compound; case; method; remark; EB(Ti 2p3/2) − EB(substrate Ti 2p3/2) [eV]
hydroxylated anatase TiO₂ (001) facet with 4.7 singly coordinated OH groups per nm²; "surface Ti atom (bonded to 6 O; 1.5 Å below the adsorbate-free surface's top heavy atom) beside intact adsorbed EtCOOH, coverage 0.78 per nm²"; HSE06 ΔSCF on r²SCAN+rVV10 geometries; "the real surface's full reconstruction is left out; less sure for a transition metal in a compound"; -0.52